When La₂ZnO₄ [I4/mmm] is calculated with DFT-r2SCAN, the net moment is 0.00 μB per atom.